transition state of the gas-phase protolysis ScCp3 + N2H4 → Sc(NH2NH)Cp2 + CpH, singlet pathway, elementary step 1 of 2
functional: ωB97X-D3(BJ)
H-C distance (bond that the reaction forms): 2.06 Å
H-C Mayer bond order (bond that the reaction forms): 0.15

transition state of the gas-phase protolysis YCp3 + CH3OH → Y(CH3O)Cp2 + CpH, singlet reaction channel
functional: ωB97X-D3(BJ)
H-C distance (forming bond): 1.32 Å
H-C Mayer bond order (forming bond): 0.56

encounter complex in the gas-phase protolytic reaction of Al(CH3)ClF with HF yielding AlClF2 and CH4, in the singlet electronic state
functional: ωB97X-D3(BJ)
H-C distance (bond that the reaction forms): 3.62 Å
H-C Mayer bond order (bond that the reaction forms): 0.00

complex between the products Co(OOH)(CO)3 and CH3CHCH2 of the gas-phase Co(CH2CHCH2)(CO)3 + H2O2 protolysis, in the singlet electronic state
functional: ωB97X-D3(BJ)
H-C distance (bond that the reaction forms): 1.10 Å
H-C Mayer bond order (bond that the reaction forms): 0.96

transition state of the gas-phase protolysis MoH2(EtCp)2 + HCOOH → MoH2(EtCp)(HCOO) + EtCpH, singlet path; EtCpH: 1-ethylcyclopentadiene
functional: ωB97X-D3(BJ)
H-C distance (forming bond): 1.13 Å
H-C Mayer bond order (forming bond): 0.85

the reactant complex of the gas-phase protolysis AlH(CH3)2 + CH3SH → AlH(CH3S)(CH3) + CH4, singlet
functional: ωB97X-D3(BJ)
H-C distance (bond that the reaction forms): 3.26 Å
H-C Mayer bond order (bond that the reaction forms): 0.00

transition state of the gas-phase protolysis Rh(CH2CHCHCH2)Cp + CH3SH → Rh(CH2CHCHCH2)(CH3S) + CpH, singlet reaction channel
functional: ωB97X-D3(BJ)
H-C distance (forming bond): 1.33 Å
H-C Mayer bond order (forming bond): 0.49